## Ta4NiAl (P4/mcc)
r2SCAN results
ΔHf: -0.23 eV per atom

## Cu48Sn15As (Fmm2), no spin
r2SCAN results
ΔHf: 0.03 eV per atom